| Formula | System | Functional | Minimum H-Al distance [angstrom] | Dilation normal to the GB plane relative to the clean GB [angstrom] |
|---|---|---|---|---|
| H at the Σ5 (310)[001] symmetric tilt grain boundary in fcc Al | interstitial, 0.99 solute atoms per nm² | r2SCAN | 1.79 | 0.02 |